| Crystal | Space group | Case | Theory | Remark | Result |
|---|---|---|---|---|---|
| HfTaZr | P3m1, trigonal | - | DFT-r2SCAN | doubtful | mean density of states in a window of roughly ±0.4 eV centred on E_F 0.956 states/eV per atom |
| BiCoCuIn | Pmn21, orthorhombic | - | DFT-PBEsol | - | θ_D from elastic constants 252.1 K |
| (001) cubic calcium hexafluorozirconate surface | Fm-3m, cubic | 4.3-Å-thick slab | HISS | - | calculated bandgap energy 9.18 eV |
| Ga6P2AsSb3 | P1 | neutral Ga vacancy (site 6 of 6), 24-atom cell, from the pure elements | r2SCAN+SOC | doubtful: it includes the strain energy of another functional's geometry | formation energy 2.49 eV |
| B2Ba2O6Sr | C2/m, monoclinic | - | SevenNet-l3i5+D3(BJ) (machine-learned potential) | - | lowest zone-center optical phonon frequency (negative if imaginary) 83.11 cm⁻¹ |
| Ba6IrPt2 | R-3 | Co substituting for Ir, 1 in 4 | DFT-HSE06 | - | mean density of states in a window of roughly ±0.4 eV centred on E_F 0.555 states/eV per atom |
| Al6CuPt | Pmmm, orthorhombic | Cd incorporated on the Al sublattice (site 1 of 3), 1/24 substitution | DFT-r2SCAN | - | cell parameter a 2.807 Å; unit cell dimension b 5.586 Å; unit-cell parameter c 7.735 Å; mean dopant–neighbour distance over the 12 closest atoms 2.901 Å; volume change per atom 1.351 % |
| Ge6SSe4Te | P1, triclinic | neutral antisite Se on the Ge sublattice (site 6 of 6), pure-element reservoirs, 24-atom supercell | DFT-r2SCAN | doubtful: it relaxed to a cell whose proportions differ from the given one's by over 8% | formation energy 1.31 eV |
| (10-11) O3ScV surface | R-3, rhombohedral | 8.5-Å-thick slab | DFT (LDA) | - | WF 3.27 eV |
| Cl6HgPt | C2/m, monoclinic | two-dimensional crystal, number of layers: 1 | r2SCAN+D3(BJ) | - | formation energy per atom -0.62 eV atom⁻¹ |
| AsIn2P | Cc, monoclinic | neutral In vacancy (site 2 of 4), pure-element reservoirs, 32-atom supercell | PET-OMAD-S (machine-learned potential) | - | formation energy 3.84 eV |
| TaPd5Al4 | P4/mmm | - | HSE12s | - | mean density of states in a window of roughly ±0.2 eV centred on E_F 0.351 states/eV per atom |